When neutral O in an interstitial position (O_i) in ZnAl (No. 129) (Al-rich limit, 32-atom supercell) is calculated with HSE06 (remark: doubtful: it includes the strain energy of another functional's geometry), the defect formation enthalpy ΔHf is -3.34 eV. We ran HSE12s on the (1 0 0) surface plane of RuNi4Al5 (No. 12) (film 11.8 angstroms in thickness) and found that its density of states N(E) averaged over approximately EF ± 0.2 eV is 0.298 states/eV per atom. When a neutral Se vacancy (V_Se) (next to 2 Mo and 1 Ti) in TiMo2NbSe8 (No. 25) (24-atom cell, chemical potentials of the pure elements) is calculated with HSE06 (remark: doubtful: it includes the strain energy of another functional's geometry), the defect formation enthalpy ΔHf is 2.08 eV. We ran r²SCAN on a neutral Si-on-Co antisite in TiCoSi (P4/nmm) (24-atom cell, from the pure elements) and found that its defect formation enthalpy ΔHf is 0.43 eV. When the (1 1 1) surface plane of Rb2NbCl6 (No. 225) (film 11.5 angstroms in thickness) is calculated with r2SCAN+SOC, the density of states N(E) averaged over approximately EF ± 0.2 eV is 1.190 states/eV per atom. When the (110) surface of Pd2In (C2/m) (3.7 Å film) is calculated with r²SCAN, the mean NN distance is 2.678 Å, the height difference between the highest and lowest nuclei in the film is 2.608 Å and the closest atom–atom distance is 2.643 Å. We ran PBEsol on Pd substituting for V in zircon-type ScVO4 (I41/amd) (1 in 8) and found that its M_tot per cell is 1 μB and its maximum local spin moment is 0.296 μB. We ran HSE06 on a neutral Cu vacancy (V_Cu) in CaCu2Al (No. 194) (32-atom host supercell) and found that its density of states N(E) averaged over approximately EF ± 0.4 eV is 0.394 states/eV per atom.